Computed values

Within B3LYP-D4/C-PCM with no outer waters, [Ti(C₂O₄)₃]2- (solvent: water) (distorted octahedral, singlet, ligand bound by 6 carboxyl O; ligand, in any protonation state: oxalate) is found to have an E_ZPE of 209.0 kJ mol⁻¹ and a number of atoms directly bonded to the titanium atom of 6.
The reaction Ti-O + HCl → Ti-Cl + H-O of one molecule with one Ti-O bond in non-crystalline TiO₂ (before exposure to the molecule, at one Ti–O bond (1.92 Å) selected for a low-lying transition state, attacked Ti with 5 O neighbours, leaving O with 3 Ti neighbours at 101° and 131° to the bond) was studied in r²SCAN+rVV10 (remark: a learned potential made the glass), where its net Bader charge of the titanium atom under attack equals 2.27 e and its partial charge (Bader) on the leaving O equals -1.22 e.
Within G0W0@ωB97X-D3(BJ)//ωB97X-D3(BJ), gaseous HfCp2F2 (name: bis(cyclopentadienyl)difluorohafnium) (remark: not checked against measurements) is found to have a vertical ionization energy from occupied level 7 (counted from the HOMO, degenerate levels as one) of 13.4 eV, a vertical ionization energy from occupied level 8 (counted from the HOMO, degenerate levels as one) of 13.5 eV, a vertical ionization energy from occupied level 9 (counted from the HOMO, degenerate levels as one) of 13.5 eV, a vertical ionization energy from occupied level 10 (counted from the HOMO, degenerate levels as one) of 13.6 eV, a vertical ionization energy from occupied level 11 (counted from the HOMO, degenerate levels as one) of 13.9 eV and a vertical ionization energy from occupied level 12 (counted from the HOMO, degenerate levels as one) of 14.1 eV.
An ordered monolayer of the thiol C11H22S (R-SH → RS* + ½ H2, R = undec-10-enyl) on clean rhodium (111) surface (4.02 × 10¹⁴ molecules/cm², 1 per cell) was studied in r²SCAN+rVV10 on rev-vdW-DF2 geometries (remark: not checked against measurements), where its SAM formation energy per molecule vs the unfunctionalized surface and gas-phase precursor (negative if exothermic) equals -3.05 eV and its bare-substrate work function equals 5.24 eV.
Within r²SCAN+rVV10, a free-standing (100) film of 6 cation layers cut from body-centred tetragonal (P42/mnm) ZnO (indexed using lattice parameters 5.5, 5.5 and 3.3 Å, 2×1 simulation cell, 2 H₂O per 36 Å² added to each of the two surfaces) (remark: not checked against measurements) is found to have an average bond length d_avg in cation layer 1 from the surface (mean of both sides of the slab) of 1.982 Å, an average bond length d_avg in cation layer 2 from the surface (mean of both sides of the slab) of 1.969 Å and an average bond length d_avg in cation layer 3 from the surface (mean of both sides of the slab) of 1.968 Å.
Within PBEsol ΔSCF on r²SCAN+rVV10 geometries, a surface Ga atom (bonded to 3 N, and to O of the adsorbate; level with the adsorbate-free surface's top heavy atom; Ga-N 1.85 to 1.98 Å, Ga-adsorbate O 1.89 Å) beside reacted hexafluoroacetylacetone (enol) (split into C5HF6O2 (on Ga and N) and H (on N)) on bare GaN(10-10) (coverage 1.01 per nm²) (remark: its lab check passed, but had no case like this; other products may be lower) is found to have a Ga 2p3/2 chemical shift referenced to the substrate's own Ga 2p3/2 line of 0.03 eV.
The reaction Si-H* + SiH3(NiPr2) → Si-SiH3* + HNiPr2 (ligand exchange on a hydrogen-ended surface) on 4H-SiC(0001) with every top-layer Si capped by one H (0.98 nm² surface cell) was studied in r²SCAN+rVV10 (remark: on the hexagonally stacked one of this polytype's two terraces), where its Δμ⊥ per cell after the step vs. the surface before it (positive outward, any gas product removed) equals 0.00 e Å.
Pt_Si associated with H near the HfO₂/SiO₂/Si₀.₇₅Ge₀.₂₅(001) interface, Si₀.₇₅Ge₀.₂₅ strained to Si (3.1 Å into the Si₀.₇₅Ge₀.₂₅ from interface 1, its upper (001) face against SiO₂) was studied in HSE06 (remark: one site in one model; one charge is only metastable; not checked against measurements), where its Fermi level position above the Si₀.₇₅Ge₀.₂₅ VBM where the stable charge state changes between +1 and 0 equals -0.02 eV and its Fermi level position above the Si₀.₇₅Ge₀.₂₅ VBM where the stable charge state changes between -1 and -2 equals 1.18 eV.
Within r²SCAN+rVV10, a surface O atom (bonded to 2 Hf, and to Cl of the adsorbate; 0.1 Å above the adsorbate-free surface's top heavy atom) beside reacted Cl2 (split into Cl (on Hf) and Cl (on O)) on bare, unpassivated (001) surface of the monoclinic polymorph of HfO₂ (adsorbed at a surface density of 0.95 × 10¹⁴ per cm²) (remark: the surface is metastable, as it has a lower form; other products may be lower) is found to have an O-Hf bond length (min) of 2.18 Å, a d_max(O–Hf) of 2.34 Å and an O–Cl bond length to the adsorbate of 1.70 Å.
Within HSE06 on r²SCAN geometries, an O atom (bonded to 3 In; to 4 In without the defect; 3.08 Å from the defect) at interstitial H (charge -1; as H on metal; nearest metals In at 1.8 Å, In at 2.3 Å, In at 2.4 Å, In at 3.6 Å and In at 3.7 Å) in a-InZnO (In:Zn = 5:1) (remark: such values missed their lab check; a learned potential made the glass; usually not the lowest form at this charge; includes a lasting rearrangement of the glass) is found to have an electric quadrupole coupling constant C_Q of the O-17 nucleus of 4.35 MHz.
Within RPBE//rev-vdW-DF2, SiH₂I₂* → SiH₂I* + I* on the Si-terminated tetragonal MoSi₂(112) surface with 4.0 N(CH₃)₂/nm² preadsorbed (1.24 nm² surface supercell) (remark: not checked against measurements) is found to have a ΔE of reaction with adsorbates at infinite separation of 0.36 eV.
A Mo atom (in ClMoO2; bonded to 2 O and Cl, and to 2 O of the surface) of reacted MoO2Cl2 (split into ClMoO2 (on O and Zr) and Cl (on Zr)) on bare monoclinic ZrO2(001) (coverage 0.93 per nm²) was studied in r²SCAN ΔSCF on r²SCAN+rVV10 geometries (remark: its lab check passed, but had no case like this; the surface is metastable, as it has a lower form; its calibration, in a metal, may not carry over; other products may be lower; less sure, as electrons probably drifted into a level that the hole pulls down; functionals disagree widely; less sure for a transition metal in a compound), where its Mo 3d5/2 binding energy (referenced to the vacuum level of the adsorbate-free surface, calibrated to one measured line) equals 238.31 eV.
In on Ge's site next to a vacancy of Ge in diamond-cubic Ge in Fd-3m (net spin 1 μB at charge 0 and 0 μB at charge -1) was studied in HSE06 (remark: it has rearranged away from the named sites; a lower electronic state was found; the spin is unsure; depends on the cell's size; such energies were too low in their lab check), where its classical (Franck-Condon) emission energy for radiative electron capture at charge 0 equals 0.64 eV, its vertical photoionisation energy for electron release from charge state -1 equals 0.68 eV, its vertical luminescence energy for valence-band hole capture, initial defect charge -1 equals 0.11 eV and its E_opt (vertical), hole photoionization to the valence band from charge 0 equals 0.15 eV.
a single Co adatom on two layers of pseudomorphic Nb on Ta(110) was studied in RPBE (remark: not checked against measurements; functionals disagree on its spin; the added element's arrangement is assumed), where its minimum activation energy for surface diffusion by hopping equals 0.377 eV.
The F_O–Hf_La complex in hexagonal lanthanum sesquioxide in P3̄m1 (charge state +2, at the O site with 6 La neighbors at 2.73 Å) was studied in r2SCAN (remark: such values missed their lab check), where its average change in oxygen 1s binding energy from its perfect-crystal value for 2 atoms 2.1 Å from the defect center (initial-state approximation) equals 0.29 eV, its average change in oxygen 1s binding energy from its perfect-crystal value for 2 atoms 2.6 Å from the defect center (initial-state approximation) equals 0.34 eV, its initial-state shift in O 1s core-electron binding energy (ΔCEBE) from its perfect-crystal value, for a single atom 3.3 Å from the defect center equals 0.31 eV, its initial-state shift in O 1s core-electron binding energy (ΔCEBE) from its perfect-crystal value, for a single atom 3.6 Å from the defect center equals 0.48 eV, its initial-state shift in O 1s core-electron binding energy (ΔCEBE) from its perfect-crystal value, for a single atom 3.7 Å from the defect center equals 0.22 eV and its average change in oxygen 1s binding energy from its perfect-crystal value for 2 atoms 4.2 Å from the defect center (initial-state approximation) equals 0.18 eV.
Within r²SCAN with a full core hole, an O atom (neighbours Ga at 1.83 Å (which has 5 O), In at 2.08 Å (6 O), In at 2.12 Å (5 O)) in a-InGaZnO₄ model prepared by cooling at 3 K/ps (quenched structure 5, no defects, broadening of 1 eV, energy axis shifted so the ZnO peak matches experiment) (remark: such values missed their lab check; a learned potential made the glass) is found to have an onset energy of the oxygen K-edge NEXAFS spectrum at the 0.25 Mb level of 531.72 eV, an absorption-weighted mean photon energy ⟨E⟩ at the O K edge from 528 to 548 eV of 538.65 eV, an O K-edge XAS peak position (1st of 3 peaks) of 533.6 eV, a position of the 2nd of 3 oxygen K-edge absorption peaks of 537.8 eV and an O K-edge absorption peak energy (3rd of 3 peaks) of 540.0 eV.
Within RPBE//rev-vdW-DF2, the reaction Si₃H₈* → SiH₃SiH₂* + SiH₃* on Si-terminated C54-TiSi₂(111) precovered with 4.4 CH₃CH(CH₃)O per nm² (1.36 nm² surface supercell) (remark: the layer has a lower arrangement that the search missed; the saddle has no imaginary mode on a rigid slab; the surface itself rearranges; counts from the reactant's rearranged layer; the top may be too high, as its layer is in a higher form than the reactant's; the search may have missed a lower arrangement of the layer; it binds differently on the clean surface) is found to have a ΔETS relative to the clean surface (gas-phase reference for both) of 3.38 eV.
Within HSE06, the v_O–v_O complex in zircon-type ZrSiO₄ (charge +1, spin 1/2, about C2v symmetry, nucleus: Zr with 7 O at 2.05 to 2.25 Å, 3.7 Å from the atom with the most spin, mean of 2 alike) (remark: hardly checked against measurements for such a metal; the orbital term is left out, and may be large; the isotropic part lacks core polarization) is found to have a ⁹¹Zr anisotropic hyperfine coupling constant b (A∥ = a + 2b) of -5.35 MHz.
polar orthorhombic (Pca21) ZrO2 with La on 12.5% of the cation sites and compensating vacancies on 3.12% of the O sites (clamped to the polar phase's (111) plane at 0% biaxial strain, in its own lowest orientation, one quasi-random Zr28La4O62 cell) was studied in PBEsol (remark: not checked against measurements; the polar phase is strongly distorted; the best-oriented polar phase is strongly distorted), where its relative energy with respect to the ferroelectric Pca2_1 film equals 0.0 meV per formula unit.
Within r2SCAN, the point defect Ti_Al in RhAl (rhodium aluminide) in Pm3̄m (chemical potentials bounded by the elemental phases or spontaneous vacancy formation, competing compounds not considered) (remark: not checked against measurements) is found to have a Ti impurity formation energy in the Rh-rich limit, referenced to bulk Ti of -1.65 eV and a Ti impurity formation energy in the Al-rich limit, referenced to bulk Ti of 0.13 eV.
a 2-atom Au cluster on W(110), with half a layer of O in threefold hollows (2×1) (lowest form found, unreacted with the surface) was studied in RPBE (remark: the same calculation in r2SCAN+rVV10 missed its lab check), where its −E_form per atom of the adsorbed cluster, relative to isolated adatoms (positive = stable) equals 0.03 eV, its adatom detachment energy (one atom, final state an isolated adatom) equals 0.05 eV, its energy per atom above the bulk-metal reference equals 0.06 eV and its average binding energy per atom of the supported cluster, free-atom reference (positive = bound) equals 2.40 eV.
Within PBE0-D3(BJ)/SMD//B3LYP-D4 with 12 explicit outer waters, [Ir(H₂O)₆]³⁺(aq) + C₆H₄N₃⁻(aq) ⇌ [Ir(C₆H₅N₃)(OH)(H₂O)₄]²⁺(aq) + H₂O (ligand, in any protonation state: benzotriazole) (remark: the same calculation in ωB97M-V/SMD missed its lab check; the method's mean absolute error on like measurements is 3.3 log units) is found to have a log10 K_assoc at T = 25 °C of 15.4.
Within PBEsol on HSE06 geometries, the point defect Os_Si in low quartz (silicon(IV) oxide) (charge -1, spin 3/2, about C2 symmetry, nucleus: Si with 4 O at 1.60 to 1.63 Å, 3.01 Å from the atom with the most spin, mean of 2 alike) (remark: the isotropic part lacks core polarization) is found to have a ²⁹Si a_iso of -4.76 MHz and an axial component b of the ²⁹Si hyperfine tensor (A∥ = a + 2b) of -0.78 MHz.
the aqueous equilibrium [Ce(C5H7O2)(H2O)6]³⁺ + H2O ⇌ [Ce(C5H7O2)(OH)(H2O)6]²⁺ + H⁺ (ligand, in any protonation state: acetylacetonate) was studied in PBE0-D3(BJ)/SMD//B3LYP-D4 with 12 explicit outer waters (remark: the same calculation in ωB97M-V/SMD missed its lab check; the method's mean absolute error on like measurements is 2.2 log units), where its acid ionization constant (pK_a) at 25 °C equals 4.5.
The C_N–Mg_Al complex in AlN (aluminium nitride) (charge +1, spin 1/2, about C1 symmetry, nucleus: Al with 3 N at 1.86 to 1.88 Å and 1 C at 1.93 Å, 1.93 Å from the atom with the most spin) was studied in HSE06 (remark: this charge is never the stable one), where its ²⁷Al nuclear quadrupole coupling constant (NQCC) equals 5.61 MHz, its electric field gradient asymmetry parameter equals 0.25, its N↑ − N↓ in the atom's Voronoi cell equals 0.006 electrons, its integrated s spin density inside the atomic PAW sphere equals -0.003 electrons, its l = 1 component of the spin population in the atom's PAW sphere equals -0.004 electrons and its d-projected spin magnetization within the atom's PAW sphere equals 0.004 electrons.
Within r2SCAN, an ordered alloy with Si substituting for 1 of 16 Ru atoms in Ru (elemental ruthenium) in P6₃/mmc (electrically neutral P6̄m2 cell of Ru₁₅Si, tensile test along [0001], fully relaxed apart from the imposed strain) (remark: run without spin, though a magnetic state lies lower at the highest stress) is found to have a true stress at 11.2% tensile strain of 36.6 GPa, a true stress at 12.5% tensile strain of 35.8 GPa and a true stress at 15% tensile strain of 34.1 GPa.
Within PBEsol ΔSCF on r²SCAN+rVV10 geometries, a Zr atom (in C12H33N4Zr; bonded to 4 N, and to O of the surface) of reacted Zr(NEtMe)4 (turned into C12H33N4Zr (with H from the slab, on O)) on (0001) surface of β-Si₃N₄ with OH and NH coverages of 6.0 and 6.0 nm⁻² (adsorbed at a surface density of 0.67 × 10¹⁴ per cm²) (remark: not checked against measurements; the surface is metastable, as it has a lower form; other products may be lower; less sure for a transition metal in a compound) is found to have a core-level Zr 3d5/2 binding-energy shift (relative to Zr bonded to 4 N in gaseous Zr(NEtMe)4) of 0.49 eV.
the reaction Ti(CH3)2(NH3)Cp2* → Ti(CH3)(NH3)Cp2* + CH3* on N/Ti-terminated TiN(100) was studied in RPBE//rev-vdW-DF2, where its Ea from the adsorbed reactant equals 0.69 eV.
The band of the symmetric C-H stretch of CH2 bonded to C and S (one mode per cell) at the reacting site after the step EtSH → SEt* + H* (EtSH dissociates at a bond to H) on bare Mo(110) (1.1 nm² cell) was studied in r²SCAN+rVV10 (remark: not checked against measurements; the product may have lower forms), where its integrated IR absorption intensity per cell, polarised along the surface normal equals 1.6 km/mol.
Within r²SCAN-D4//ωB97X-D3(BJ), MoI₄ + N₂H₄ → Mo(NH₂NH)I₃ + HI (gas-phase protonolysis) (remark: the same calculation in ωB97M-V missed its lab check on transition metals' reaction enthalpies) is found to have an enthalpy change of the reaction at 298 K of 3.1 kJ mol⁻¹.
Within r²SCAN with semicore states, an O atom (bonded to 2 In and 1 Ga at 1.86 to 2.12 Å) in amorphous In-Ga oxide (In:Ga = 2:1) (defect-free, quenched sample 7) (remark: such values missed their lab check; a learned potential made the glass) is found to have an electric quadrupole coupling constant C_Q of the O-17 nucleus of 4.25 MHz.
An ordered monolayer of the thiol C12H26S (R-SH → RS* + ½ H2, R = dodecyl) on clean aluminum (111) surface was studied in BEEF-vdW on rev-vdW-DF2 geometries (remark: not checked against measurements; a thicker slab binds a little more weakly; a small difference, which magnifies errors), where its reaction energy ΔEr per molecule inserted into the monolayer (from 3.63 to 4.15 molecules/nm², negative if downhill) equals -1.5 eV and its reaction energy ΔEr per molecule inserted into the monolayer (from 4.15 to 4.84 molecules/nm², negative if downhill) equals -0.3 eV.